Calculated properties

- palladium diphosphide [Pa3̄, no. 205], 600 K: r²SCAN median free path (heat carriers) 90 nm, median speed (heat carriers) 3.6 km/s, median lifetime (heat carriers) 22 ps
- KIO4 [I41/a], at 300 K: r²SCAN median free path (heat carriers) 9.8 nm, median speed (heat carriers) 1.8 km/s, median lifetime (heat carriers) 4.6 ps
- phenakite-type dilithium tetrafluoroberyllate, 300 K: r²SCAN median free path (heat carriers) 26 nm, median speed (heat carriers) 2.7 km/s, median lifetime (heat carriers) 8.4 ps
- CuFe2InSe4 [I-42m], at 300 K: r²SCAN median free path (heat carriers) 120 nm, median speed (heat carriers) 2.1 km/s, median lifetime (heat carriers) 51 ps